DFT results

Crystal  Method  Work of separation [J/m²]  Shortest distance across [Å]  Contact potential [eV]
VN (100) on a Hf (10-11) substrate  r2SCAN+rVV10  3.67  2.09  -0.27